Formula	Symmetry	Case	Functional	Result
orthorhombic SrCaTiO4	Cmcm	using the SrCaGeO4 cell parameters	DD-r²SCANH	calculated min. direct gap 4.176 eV
orthorhombic CTe2	Pbcn	+1.6% biaxial strain parallel to (001)	HSEsol	calculated min. direct gap 1.680 eV; directional harmonic mean hole mass ⟨1/mh*⟩⁻¹ 0.516 m₀
orthorhombic Ga8P7As	Fmm2	-	HSE06	calculated min. direct gap 2.253 eV
K3NaCl8F4	I4/mmm	-	CAM-B3LYP	calculated min. direct gap 7.221 eV
rhombohedral ZnSc4As4S	R3m	uniaxial strain ∥ [11-20]: -1%	HSE06	calculated min. direct gap 1.936 eV
Y3AlTe6	R-3	at 4 GPa	MS1	calculated min. direct gap 1.267 eV
triclinic Sn3Ge3Cl16	P1	uniaxial strain ∥ [100]: +3%	HSE06	calculated min. direct gap 2.417 eV; directional harmonic mean hole mass ⟨1/mh*⟩⁻¹ 1.078 m₀
trigonal CaH2S2	P-3m1	-	revPBE0	calculated min. direct gap 5.850 eV